Calculations on 3C-SiC (F-43m) with Tersoff (force field) (remark: doubtful: it includes the strain energy of another functional's geometry) yield a relative total energy (P3m1 phase taken as zero) of -1415 meV per atom.